DFT results

formula, symmetry, functional, result
Au3LaGe2, C2/m, r²SCAN, avg. Bader vol. (La) 22.2 Å^3; avg. Bader vol. (Au) 22.4 Å^3; avg. Bader vol. (Ge) 17.7 Å^3
C20H28CoN4O12, P-1, r2SCAN+rVV10, avg. Bader vol. (N) 14.4 Å^3; avg. Bader vol. (H) 3.7 Å^3; avg. Bader vol. (Co) 9.1 Å^3; avg. Bader vol. (C) 9.4 Å^3; avg. Bader vol. (O) 17.1 Å^3
PaCuFrSe3, Cmcm, r2SCAN+rVV10, avg. Bader vol. (Fr) 41.3 Å^3; avg. Bader vol. (Cu) 14.9 Å^3; avg. Bader vol. (Pa) 21.0 Å^3; avg. Bader vol. (Se) 34.5 Å^3
BiGa2RuO8, Cmmm, r²SCAN, avg. Bader vol. (Bi) 12.7 Å^3; avg. Bader vol. (Ga) 7.2 Å^3; avg. Bader vol. (Ru) 9.8 Å^3; avg. Bader vol. (O) 11.9 Å^3
C10H15N3O8, P1, r2SCAN+rVV10, avg. Bader vol. (C) 6.7 Å^3; avg. Bader vol. (H) 3.9 Å^3; avg. Bader vol. (O) 16.2 Å^3; avg. Bader vol. (N) 13.2 Å^3
WHo3B7, Cmcm, r²SCAN, avg. Bader vol. (Ho) 14.3 Å^3; avg. Bader vol. (W) 13.6 Å^3; avg. Bader vol. (B) 10.4 Å^3
PdSe, P6_3/mmc, r²SCAN, avg. Bader vol. (Pd) 16.2 Å^3; avg. Bader vol. (Se) 20.6 Å^3
laurionite-type BaOHCl, -, r²SCAN, avg. Bader vol. (Ba) 24.6 Å^3; avg. Bader vol. (O) 16.3 Å^3; avg. Bader vol. (H) 2.4 Å^3; avg. Bader vol. (Cl) 29.3 Å^3
Ga2Ni2Sr, P4/nmm, r²SCAN, avg. Bader vol. (Sr) 17.5 Å^3; avg. Bader vol. (Ni) 17.3 Å^3; avg. Bader vol. (Ga) 18.0 Å^3
Cd2RbCs3H8, P-3m1, r²SCAN, avg. Bader vol. (Cs) 42.2 Å^3; avg. Bader vol. (Rb) 28.4 Å^3; avg. Bader vol. (Cd) 26.5 Å^3; avg. Bader vol. (H) 15.3 Å^3
Ge3As2P, C2/m, r2SCAN+rVV10, avg. Bader vol. (Ge) 18.9 Å^3; avg. Bader vol. (As) 27.5 Å^3; avg. Bader vol. (P) 25.5 Å^3
Sn2Ni2Ca, I4/mmm, r²SCAN, avg. Bader vol. (Ca) 14.8 Å^3; avg. Bader vol. (Ni) 17.1 Å^3; avg. Bader vol. (Sn) 26.2 Å^3
IrLa4Ge2, C2/m, r²SCAN, avg. Bader vol. (La) 25.1 Å^3; avg. Bader vol. (Ir) 32.4 Å^3; avg. Bader vol. (Ge) 32.2 Å^3
LaRhCu2, Pmmn, r²SCAN, avg. Bader vol. (La) 21.2 Å^3; avg. Bader vol. (Rh) 20.8 Å^3; avg. Bader vol. (Cu) 14.7 Å^3
Pt5Zr, Cmmm, r²SCAN, avg. Bader vol. (Zr) 11.2 Å^3; avg. Bader vol. (Pt) 17.0 Å^3
Bi3In2Rb3, Cmcm, r2SCAN+rVV10, avg. Bader vol. (Rb) 30.5 Å^3; avg. Bader vol. (In) 31.1 Å^3; avg. Bader vol. (Bi) 49.9 Å^3
Ag3MgSr2Sb4, P-4m2, r2SCAN+rVV10, avg. Bader vol. (Sr) 21.3 Å^3; avg. Bader vol. (Mg) 7.4 Å^3; avg. Bader vol. (Ag) 23.6 Å^3; avg. Bader vol. (Sb) 35.8 Å^3
NiTe, R3m, r²SCAN, avg. Bader vol. (Ni) 12.6 Å^3; avg. Bader vol. (Te) 25.6 Å^3
Ir2Y7Te2, Imm2, r²SCAN, avg. Bader vol. (Y) 19.4 Å^3; avg. Bader vol. (Ir) 40.9 Å^3; avg. Bader vol. (Te) 40.0 Å^3
AuY6C3, P2_1/m, r²SCAN, avg. Bader vol. (Y) 17.9 Å^3; avg. Bader vol. (Au) 39.6 Å^3; avg. Bader vol. (C) 22.2 Å^3
ordered YGa1.5Al1.5, R-3m, r²SCAN, avg. Bader vol. (Y) 15.9 Å^3; avg. Bader vol. (Ga) 21.6 Å^3; avg. Bader vol. (Al) 19.3 Å^3
Zn9CuMn2, P-1, r²SCAN, avg. Bader vol. (Mn) 12.9 Å^3; avg. Bader vol. (Cu) 13.6 Å^3; avg. Bader vol. (Zn) 14.0 Å^3
TiZrC, Pmmn, r²SCAN, avg. Bader vol. (Zr) 20.8 Å^3; avg. Bader vol. (Ti) 10.7 Å^3; avg. Bader vol. (C) 14.5 Å^3
FeBaP2O7, P2_1/c, r2SCAN+U, avg. Bader vol. (Ba) 23.7 Å^3; avg. Bader vol. (Fe) 11.3 Å^3; avg. Bader vol. (P) 2.8 Å^3; avg. Bader vol. (O) 15.7 Å^3